First-principles data

Substitutional carbon on the sulfur site next to an interstitial hydrogen atom (C<sub>S</sub>–H<sub>i</sub>) in 2H-MoS<sub>2</sub> (space group P6<sub>3</sub>/mmc) (2H polytype, at the measured lattice, charge -1, C3v symmetry, local vibrational mode: the highest of 5, mainly a stretch of C-H) was studied in r2SCAN, where its share of the mode's kinetic energy (on the defect's H) equals 0.92, its share of the mode's kinetic energy (on the defect's C) equals 0.08 and its angle of the motion from the c axis (for the defect's H) equals 0 degrees. near-interfacial oxygen vacancy in the Si<sub>4</sub>O<sub>5</sub>N<sub>2</sub>/Si(001) system (0.6 Å into the Si from interface 2, at a site bonded to 2 Si, Fermi level at the VBM of Si, against O2 molecules) was studied in HSE06 (remark: one site in one model; a nearby site is lower; a lower state of another sort isn't counted; not checked against measurements), where its formation energy (charge 0) equals 4.08 eV.